Calculated properties

Crystal	Symmetry	Theory	Result
ordered Cd$_{0.2}$Zn$_{0.8}$S$_{0.8}$Te$_{0.2}$	R3m	GGA-PBE	C44 21.85 GPa
Ta$_{3}$WN$_{4}$	P$\bar{6}$m2	PET-OMAD-S (machine-learned potential)	C44 176.8 GPa; Poisson's ratio (Voigt–Reuss–Hill average) 0.261